Ge4S3Se5 (C2), (100) surface, 5.1 Å film by LDA (remark: doubtful: it includes the strain energy of another functional's geometry) => surface formation energy 0.41 J/m²
tetragonal RuNiAl<sub>2</sub> (P4/mmm, #123), (110) face, 10.5 Å slab by PBEsol => surface formation energy 2.19 J/m²
LiBiSeTe (Pmn21), (100) surface, 8.9 Å film by SCAN (remark: doubtful: it includes the strain energy of another functional's geometry) => surface formation energy 0.27 J/m²
Si-II, (001) face, 4.0 Å slab by SCC-DFTB (tight binding) (remark: doubtful) => surface formation energy 1.00 J/m² [experimental value: Si (Fd-3m): surface energy 1.24 J/m² (single crystal, solid-vapour)]
AuCuSnBi (P3m1), (11-20) surface, 6.5 Å film by PBEsol => surface formation energy 0.74 J/m²
rhombohedral Al<sub>2</sub>B<sub>3</sub>As<sub>5</sub> (R3m, #160), (11-20) face, 7.2 Å slab by PET-OMAD-S (machine-learned potential) => surface formation energy 0.73 J/m²
tetragonal SiS2 (I-42d), (110) surface, 17.1 Å film by r2SCAN => surface formation energy 0.67 J/m²
rhombohedral Tl<sub>6</sub>TeO<sub>6</sub> (R-3, #148), (0001) face, 3.7 Å slab by r2SCAN (remark: doubtful: it includes the strain energy of another functional's geometry) => surface formation energy 0.12 J/m²
VPt3 (Pm-3m), (111) surface, 9.0 Å film by LDA (VWN) (remark: doubtful: it includes the strain energy of another functional's geometry) => surface formation energy 2.23 J/m²
rhombohedral InGaS<sub>3</sub> (R32, #155), (10-10) face, 5.6 Å slab by PBE => surface formation energy 0.03 J/m²
orthorhombic Cd<sub>3</sub>SSe<sub>2</sub> (Cmc2<sub>1</sub>, #36), (110) face, 4.2 Å slab by LAK (remark: doubtful: it includes the strain energy of another functional's geometry) => surface formation energy 0.35 J/m²
cubic AgI (Fm-3m, #225), (110) face, 12.7 Å slab by LDA (remark: doubtful: it includes the strain energy of another functional's geometry) => surface formation energy 0.47 J/m²